First-principles data

DFT-PBE run on ZrBr (P-6m2) finished: ΔEf = -0.68 eV atom⁻¹